When adsorbed CHCHCCHCH on the Al/Cu-terminated (001) facet of the η2 phase of CuAl (lattice parameters a > c > b) is calculated with r2SCAN+rVV10//rev-vdW-DF2 (remark: the same calculation in rev-vdW-DF2 missed its lab check), the energy of formation from CH$_4$(g) and H$_2$(g) is 6.46 eV. We ran PBEsol + harmonic transition-state theory on rescaled RPBE geometries and vibrations on P migration by the interstitial mechanism in Co [P63/mmc] (ferromagnetic, in the fastest direction, within the (001) plane, under 1 bar each of PH3 and H2, as if the solution stayed dilute and no compound formed) (remark: not checked against measurements) and found that its log₁₀[Φ/(atoms m⁻¹ s⁻¹)] at 100 °C is -5.7, its log₁₀[Φ/(atoms m⁻¹ s⁻¹)] at 400 °C is 7.5 and its log₁₀[Φ/(atoms m⁻¹ s⁻¹)] at 800 °C is 13.8. We ran r2SCAN+rVV10 on NH$_2$/NH-terminated a-Si$_3$N$_4$ with 3.4 HF/nm² adsorbed (rearranged structure) (1.16 nm² cell) (remark: a rebuilt layer, which a real surface needn't reach; one patch of a glass that a learned potential made; the starting surface has a lower form) and found that its mean Bader charge of lifted surface N bonded to 1 H from the added atoms, before modification is -1.98 e and its mean Bader charge of lifted surface N bonded to 1 H from the added atoms, after modification is -1.58 e. We ran HSEsol on the Cd$_{Ga}$-Ca$_{Ga}$ associate in alpha-GaN (in its lowest form at each charge) (remark: the spin is unsure; not checked against measurements) and found that its E(0/-) - E$_{VBM}$ is 0.38 eV, its pressure coefficient of the (0/-1) charge transition level with respect to the valence band edge is -1 meV/GPa and its pressure derivative of the (0/-1) level depth below the conduction-band minimum is 38 meV/GPa. We ran PBEsol on P at the coincidence-site interface formed by Cu(111) and wurtzite-type AlN(0001) with Al termination (one solute atom per 0.72 nm², matched at 13:9 surface cells, rotated by 13.9°, AlN strained by -2.2% and -2.2%) (remark: not checked against measurements; an idealized interface, with no sites tried inside the AlN) and found that its E$_{seg}$ at the most favorable segregation site, relative to a substitutional site in bulk Cu (negative if bound) is -0.72 eV. When the band of the O-H stretch of hydrogen-bonded OH bonded to two Al (the higher in wavenumber of 2 such; one mode per cell) at the reacting site after the step O-H* + SiPh(OMe)3 → O-SiPh(OMe)2* + MeOH on hydroxylated alpha-Al$_2$O$_3$ (0001) carrying 15.3 × 10¹⁴ bridging OH/cm² (1.4 nm² cell) is calculated with PBEsol (remark: not checked against measurements; the product may have lower forms; rough, from few k-points), the I$_{IR}$ per cell (in-plane, x + y) is 75 km/mol. We ran ωB97M-V//ωB97X-D3(BJ) on gaseous LaH(NEtMe) (name: (ethylmethylamido)hydridolanthanum) (remark: not checked against measurements) and found that its adiabatic ionisation energy to the rearranged cation is 4.89 eV. When the activated complex through which HBr oxidatively adds to CuCl in the gas phase to yield CuHBrCl (triplet path) is calculated with ωB97X-D3(BJ), the absolute frequency of the imaginary mode is 413 cm-1, the Hirshfeld partial charge summed over the first reactant's atoms is 0.01 e and the integrated spin density on the atoms of reactant 1 is 1.68. When Ta(CH$_3$O)Cl$_4$ + CH$_3$OH → Ta(CH$_3$O)$_2$Cl$_3$ + HCl (gas-phase protonolysis) is calculated with transition-state theory with Eckart tunneling on PBE0-D3(BJ)//ωB97X-D3(BJ) (remark: the same calculation in ωB97M-V missed its lab check on rates; overstated, as the saddle lies below the reactants), the log10(k$_∞$/cm³ molecule⁻¹ s⁻¹) at 100 °C is -13.6, the log10(k$_∞$/cm³ molecule⁻¹ s⁻¹) at 200 °C is -13.8, the log10(k$_∞$/cm³ molecule⁻¹ s⁻¹) at 300 °C is -13.9 and the log10(k$_∞$/cm³ molecule⁻¹ s⁻¹) at 400 °C is -14.0. When the reaction O-AlEt2* + N2O → O-AlEt(OEt)* + N2 (oxidant's insertion; following O-H* + AlEt3 → O-AlEt2* + C2H6; the grafted Al is bonded to one O and one OH of the surface) on (101) face of α-cristobalite (SiO$_2$) bearing 4.9 single silanols (≡Si–OH) per square nanometre (1.63 nm² cell) is calculated with r2SCAN+rVV10, the ZPE contribution to E$_a$ (from the adsorbed state) is -0.07 eV, the ΔZPE (separated reactants → transition state) is -0.05 eV, the vibrational zero-point contribution to the adsorption energy ΔE$_{ads}$ in the pre-reaction complex is 0.02 eV and the ΔZPVE from isolated reactants to isolated products is 0.02 eV. We ran r2SCAN on the Ta$_{Hf}$-Al$_{Hf}$ associate in ordered Hf$_{0.5}$Zr$_{0.5}$O$_2$ [Pc] (an ordered alloy, in its lowest form at each charge) (remark: not checked against measurements) and found that its ΔV$_{rel}$ (q = -1, E$_F$ = E$_V$) is -3.5 Å^3 and its relaxation volume in charge state -1 with the Fermi level at the conduction band minimum is -5.6 Å^3. Experimentally, Ge (Fd-3m) has a defect level above the valence band of 0.05 eV (for Cd, acceptor, first of two levels). We ran HSE06 on the Cd$_{Ge}$ defect in diamond-cubic Ge [Fd$\bar{3}$m] (in its lowest form at each charge) and found that its E(0/-) - E$_{VBM}$ is 0.08 eV, its pressure coefficient of the (0/-1) charge transition level with respect to the valence band edge is 2 meV/GPa and its pressure derivative of the (0/-1) level depth below the conduction-band minimum is 49 meV/GPa. When the first intermediate in the aqueous cleavage of the Sc-N bond of ScCl2(H2O)-NHSc(OH)2(H2O) (a cluster model of ScN) by H2O2 (keeping its O-O bond) (3 further explicit waters, etchant at 1 mol/L, a path on which the metal first binds the new group; at this point: with the bond whole and a new group other than water on the metal) is calculated with ωB97M-V/SMD//B3LYP-D4, the Sc–N(leaving group) Wiberg bond index is 0.51, the IAO-derived charge of the scandium center is 1.14 e and the IAO partial charge of the leaving nitrogen atom is -0.98 e. We ran r2SCAN+rVV10//rev-vdW-DF2 on Si/Ti-terminated Ti$_5$Si$_3$(0001) with adsorbed SiF$_3$N(CH$_3$)$_2$ (remark: the same calculation in rev-vdW-DF2 missed its lab check on binding energies; run without spin, with rev-vdW-DF2's change with spin added; the program warned about an electronic state) and found that its harmonic free energy of adsorption at 10 Pa and 200 °C is -0.81 eV, its harmonic free energy of adsorption at 10 Pa and 300 °C is -0.51 eV and its harmonic free energy of adsorption at 10 Pa and 400 °C is -0.22 eV. We ran r2SCAN ΔSCF on r2SCAN+rVV10 geometries on a surface As atom (bonded to 3 Ga and As; 0.2 Å below the adsorbate-free surface's top heavy atom) beside reacted SF6 (split into F3S (with no bond to the surface) and 3 × F (on Ga)) on clean GaAs(110) (coverage 0.74 per nm²) (remark: its lab check passed, but had no case like this; other products may be lower) and found that its As 3d5/2 core-level shift with respect to the substrate line is 0.27 eV, its initial-state As 3d5/2 chemical shift referenced to the substrate signal is 0.25 eV and its screening component of the substrate-referenced arsenic 3d5/2 binding-energy shift is 0.02 eV. We ran LAK on r2SCAN geometries on an O atom (bonded to 3 Ga at 1.82 to 2.00 Å) (the 3rd highest in coupling of 3 such) in Ga$_2$O$_3$ (amorphous) (defect-free, quenched sample 8) (remark: such values missed their lab check; a learned potential made the glass) and found that its ¹⁷O quadrupole coupling C_Q (eQV_zz/h) is 4.42 MHz.